Calculations on the reaction PH3(g) → PH2* + H* (dissociative adsorption; PH2 goes to the Si atom and H to the Ge atom) at neighbouring atoms of two dimers in one row (bare Si and bare Ge) on bare silicon (001) wafer surface, 2×1 reconstructed (surface cell area 2.36 nm²) with RPBE//r2SCAN+rVV10 (remark: not checked against measurements) yield an adsorption energy prior to reaction, negative for binding of -0.67 eV. With r2SCAN+rVV10, we obtain for the reaction MoOCl4 → MoOCl3* + Cl* at a full inhibitor layer of acetylacetone (enol) (bound by Hacac → C5H7O2* + ½ H2; 2.7 per nm²), less one molecule per cell, on pristine W(110) (1.48 nm² surface unit cell) (remark: not checked against measurements) an E<sub>TS</sub> − E(separated reactants) of -5.16 eV and a transition-state energy relative to the adsorbed state of 0.95 eV. With PBE0-D3(BJ), we obtain for the gas-phase reaction BMe2(NEtMe) → BMe(NEtMe) + Me (remark: not checked against measurements) a bond dissociation enthalpy (BDE) at 298 K of 413.2 kJ/mol and a reaction entropy at a temperature of 298 K and a pressure of 1 bar of 170 J/(mol K). With DD-r2SCAN, we obtain for Au on Si's site next to In on Si's site in diamond cubic Si [Fd-3m] (net spin 2 μB at charge 0 and 1 μB at charge -1) (remark: the spin is unsure; such values missed their lab check) a vertical photoluminescence energy for electron capture at charge 0 of 0.37 eV, a vertical photoionisation energy for electron release from charge state -1 of 0.63 eV, a vertical transition energy for radiative hole capture, initial charge state -1 of 0.52 eV and a vertical valence-band-to-defect transition energy, initial charge 0 of 0.78 eV. Calculations on an In atom (bonded to 5 O at 2.08 to 2.22 Å) in amorphous In2O3 (defect-free, quenched sample 1) with r2SCAN (remark: such values missed their lab check, which had only other elements; a learned potential made the glass) yield a C_Q(¹¹⁵In) of 241 MHz and a quadrupolar asymmetry parameter η<sub>Q</sub> of 0.44. With r2SCAN, we obtain for monoclinic (P21/c) ZrO2 with Y on 12.5% of the cation sites and compensating vacancies on 3.12% of the O sites (stress-free, one quasi-random Zr28Y4O62 cell) (remark: not checked against measurements; a more distorted form of the stress-free polar phase is lower) an energy above the polar orthorhombic phase (Pca2_1) of -42.5 meV per formula unit. With r2SCAN+rVV10, we obtain for a wurtzite Al<sub>0.67</sub>Sc<sub>0.33</sub>N(0001) capacitor with short-circuited Al(111) electrodes (8 cation planes thick, ordered alloy with zigzag chains of the rarer cation, fcc Al strained to fit the film, abrupt single-domain model, with 1/3 N removed and 1/3 O added for each outermost cation at its top interface, polarized away from the top interface) (remark: not checked against measurements) a P<sub>⊥</sub>(mid-film)/P<sub>⊥</sub>(bulk) of 101 %. With PBEsol, we obtain for tetragonal (P42/nmc) HfO<sub>2</sub> with Zr on 25% of the cation sites, the dopants occupying adjacent cation planes in turn, normal to the c axis of the polar phase (fully relaxed Hf<sub>24</sub>Zr<sub>8</sub>O<sub>64</sub> supercell) a calculated electronic band gap (counting any defect levels) of 4.4 eV. With RPBE//rev-vdW-DF2, we obtain for the surface reaction H<sub>2</sub>(ad) → 2 H(ad) on Rh(111) with coadsorbed cyclopentadienyl at 1.3 nm⁻² (1.57 nm² surface supercell) (remark: not checked against measurements; it may split as it lands) a ΔE<sub>rxn</sub> (species adsorbed separately) of -0.60 eV. Calculations on α-cristobalite SiO<sub>2</sub>(101) (4.9 single silanols per nm²) with adsorbed WOF<sub>4</sub> (undissociated, 0.61 molecules/nm²) with r2SCAN+rVV10 yield a net QTAIM charge of the adsorbate of -0.06 e and an adsorption-induced vacuum level shift of 0.28 eV. Calculations on Al(EtCp)Cl adsorbed on Al/Ni-terminated NiAl(110) with RPBE//rev-vdW-DF2 (remark: the same calculation in rev-vdW-DF2 missed its lab check) yield a formation energy referenced to solid Al and gas-phase CH<sub>4</sub>, HCl and H<sub>2</sub> of 6.50 eV. Calculations on an O atom (bonded to H and C; donating an H bond to O) of intact adsorbed HCOOH on bare anatase TiO2(101) (coverage 0.86 per nm²) with PBEsol ΔSCF on r2SCAN+rVV10 geometries (remark: not checked against measurements) yield an O 1s core-electron binding energy shift (ΔCEBE) relative to the O with bonded neighbours H and C in HCOOH vapour of -1.65 eV. Calculations on an ordered monolayer of the sulfonic acid C12H26O3S (R-SO3H → RSO3* + H*, R = dodecyl, H* on a surface anion) on bare (-111) surface of the monoclinic polymorph of ZrO<sub>2</sub> with BEEF-vdW on rev-vdW-DF2 geometries (remark: not checked against measurements; a small difference, which magnifies errors) yield a differential reaction energy per molecule from 2.25 to 4.51 molecules/nm² (negative = favorable) of -1.4 eV. With r2SCAN+rVV10, we obtain for a single Cu adatom on bare wurtzite ZnO(10-10) (unreacted adsorbed state) (remark: this method missed its lab check) a binding energy relative to the free atom (positive = bound) of 2.10 eV. Calculations on the reaction In(py)* + 3 F* → In vacancy + InF3(py)(g) (py = pyridine) at a top In atom (originally bonded to 6 F) on (01-12) InF<sub>3</sub> (surface unit cell of 1.17 nm²) with rev-vdW-DF2//r2SCAN+rVV10 (remark: not checked against measurements) yield an energy required for desorption of the etch product of 3.89 eV. Calculations on the La–H complex (La<sub>Hf</sub>–H<sub>i</sub>) in monoclinic HfO<sub>2</sub> (charge -1, spin 1/2, about C1 symmetry, nucleus: Hf with 7 O at 2.05 to 2.26 Å, 3.46 Å from the atom with the most spin) with PBEsol on HSE06 geometries (remark: this charge is never the stable one) yield a spin density integrated over the atom's Voronoi cell of 0.023 electrons. With LAK on r2SCAN geometries, we obtain for an O atom (bonded to 2 Ga; to 3 Ga without the defect; 2.11 Å from the defect) at an O vacancy holding one H (charge +1; as H on metal; the missing O was bonded to 3 Ga; nearest metals Ga at 2.0 Å, Ga at 2.2 Å, Ga at 2.7 Å, Ga at 3.0 Å and Ga at 3.3 Å) in a-InGaO (In:Ga = 1:5) (remark: such values missed their lab check; a learned potential made the glass; includes a lasting rearrangement of the glass; the sign means little, as η is near 1) a nuclear quadrupole coupling constant C_Q of ¹⁷O of 4.15 MHz. With BEEF-vdW on rescaled rev-vdW-DF2 geometries, we obtain for W in place of one Ti atom 1.3 Å below the Al-terminated γ-TiAl(110) surface (indices of the four-atom cell) (remark: the same calculation in rev-vdW-DF2 missed its lab check on pure metals) a W_Ti defect formation energy with chemical potentials from solid W and solid Ti of 0.70 eV and a solute segregation energy (zero at the corresponding site 4.2 Å deep, negative where this site is more stable) of 0.04 eV. With ωB97X-D3(BJ), we obtain for gaseous ZrOI⁺ (singlet, cation of: iodooxozirconium) a charge on the Zr atom from Hirshfeld population analysis (HPA) of 1.26 e, a charge on the O atom from Hirshfeld population analysis (HPA) of -0.33 e and a charge on the I atom from Hirshfeld population analysis (HPA) of 0.07 e. With ωB97M(2)//PBE0-D3(BJ), we obtain for the gas-phase reaction CuCl(CNMe) → CuCl + CNMe (CNMe: methyl isocyanide) (remark: this method missed its lab check) a bond dissociation enthalpy (BDE) at 298 K of 242.0 kJ/mol. Calculations on ZnO (wurtzite), Mg content 16.7% of cation sites (zero stress, single Zn<sub>40</sub>Mg<sub>8</sub>O<sub>48</sub> SQS, monodomain state) with r2SCAN+rVV10 (remark: not checked against measurements) yield a stress-form piezoelectric constant (e33) of 1.38 C/m², a stress-form piezoelectric constant (e31) of -0.66 C/m², a stress-form piezoelectric constant (e15) of -0.51 C/m² and an e31,f of -1.41 C/m². Calculations on the reaction Ru(tmm)(CO)3 → Ru(tmm)(CO)2* + CO (Ru(tmm)(CO)3 = tricarbonyl(trimethylenemethane)ruthenium) on AlN(0001), with NH2 on three in four of the top Al atoms and NH3 on the rest (1.00 nm² cell) with r2SCAN+rVV10 (remark: this method missed its lab check on barriers; the polar slab has an unscreened field; the saddle may be that of another motion) yield a transition-state energy relative to the adsorbed state of 1.81 eV and an E<sub>TS</sub> − E(separated reactants) of 1.28 eV. With r2SCAN ΔSCF on r2SCAN+rVV10 geometries, we obtain for a surface Mo atom (bonded to 10 Mo, and to Cl and Si of the adsorbate; 0.2 Å above the adsorbate-free surface's top heavy atom; one of 2 alike) beside reacted Si(nPr)Cl3 (split into C3H7Si (on Mo) and 3 × Cl (on Mo)) on bare Mo(110) surface (areal coverage of 0.89 per square nanometer) (remark: its lab check passed, but had no case like this; other products may be lower) a Mo 3d5/2 core-level binding energy (CLBE, Fermi-level reference, aligned to one measured peak) of 227.85 eV, a XPS chemical shift of Mo 3d5/2 from the substrate component of -0.05 eV, a Mo 3d5/2 CLS in the initial-state approximation, relative to the substrate peak of 0.04 eV and a final-state contribution to the Mo 3d5/2 core-level shift relative to the substrate peak of -0.09 eV. With r2SCAN + defect scattering theory, we obtain for off-center P on W's site in WSi2 [I4/mmm] (remark: not checked against measurements; only the initial slope, as a whole at.% may add far less) a direction-averaged residual resistivity per atomic percent in the dilute limit of 125 μΩ cm per at.%, an a-axis residual resistivity per atomic percent in the dilute limit of 137 μΩ cm per at.% and a c-axis residual resistivity per atomic percent in the dilute limit of 102 μΩ cm per at.%. Calculations on the gas-phase dissociation BH2(OMe)⁺ → BH(OMe) + H⁺ with ωB97M-V//ωB97X-D3(BJ) (remark: not checked against measurements) yield a dissociation energy D_0 of 7.63 eV. With B3LYP-D4/C-PCM, we obtain for the aqueous cleavage of the Si-N bond of SiH2(NH2)-NHSiH3 (a cluster model of hydrogen-rich nitride or polysilazane) by OH⁻ (3 further explicit waters, etchant at 1 mol/L, associative path) (remark: this method missed its lab check; ωB97M-V's Si-N barriers are far below those from measured etch rates) an increase in Gibbs energy at 25 °C across the pair of points setting the barrier in ωB97M-V of 58.0 kJ/mol. Calculations on the gas-phase dissociation ZnEt(SMe) → Zn(SMe) + C2H5 with PBE0-D3(BJ)//ωB97X-D3(BJ) (remark: not checked against measurements) yield a 0 K bond dissociation energy of 2.69 eV. With PBE0-D3(BJ)//ωB97X-D3(BJ), we obtain for the gas-phase dissociative electron attachment e⁻ + InMe2(OH2) → InMe2⁻ + H2O (remark: not checked against measurements) a thermochemical threshold at 0 K of -0.89 eV. With DD-PBE0, we obtain for N_O in amorphous In-Zn oxide (In:Zn = 1:3) (oxygen position formerly bound to four zinc atoms at 1.92, 1.96, 1.99 and 2.02 Å, Fermi level at the bottom of the conduction band, relative to half a molecule each of N<sub>2</sub> and O<sub>2</sub>) (remark: a learned potential made the glass; not checked against measurements, and a related check on crystals missed; one site in one model) a formation energy of the defect in the +1 charge state of 5.11 eV and a formation energy of the defect in the -1 charge state of 4.11 eV. With r2SCAN+rVV10, we obtain for H2 adsorbed on a full inhibitor layer of acetylacetone (enol) (bound by Hacac + OH* → C5H7O2* + H2O; 3.1 per nm²) on a-Ta<sub>2</sub>O<sub>5</sub> slab with 4.7 surface OH per nm² (1.27 nm² surface unit cell) (remark: one patch of a glass that a learned potential made; the slab has a lower form) a shortest distance from the molecule's H to the surface's O of 2.76 Å and a net charge of the adsorbed molecule by Bader charge analysis of 0.00 e. With r2SCAN-D4//ωB97X-D3(BJ), we obtain for the gas-phase dissociative ionization e⁻ + GaEtCl → GaEt⁺ + Cl + 2 e⁻ (remark: not checked against measurements) a thermochemical threshold at 0 K of 10.53 eV. Calculations on an O vacancy with added 2 F (charge 0; 0.5 Å into the amorphous Al2O3 from the interface; nearest its centre are F at 0.9 Å, F at 1.4 Å and Al at 1.6 Å) in a stack of amorphous Al<sub>2</sub>O<sub>3</sub> film on amorphous InGaZnO<sub>4</sub> with PBEsol on HSE06 geometries (remark: atoms' shifts narrowly missed their lab check; one small model of the interface; includes a wider rearrangement of the stack; atoms move off their sites) yield an initial-state O 1s XPS shift produced by the defect at a single atomic site 2.8 Å from its center of 0.31 eV, an initial-state O 1s XPS shift produced by the defect at a single atomic site 2.9 Å from its center of 0.75 eV, an initial-state In 3d XPS shift produced by the defect at a single atomic site 3.0 Å from its center of 0.30 eV, an initial-state O 1s XPS shift produced by the defect at a single atomic site 3.0 Å from its center of 0.36 eV, a defect-induced O 1s BE shift without final-state effects (one atom 3.1 Å from the defect center, lower signed value of the 2 site types there) of 0.06 eV and an initial-state O 1s BE shift due to the defect for the atom with the higher of 2 distinct values 3.1 Å from its center of 0.90 eV.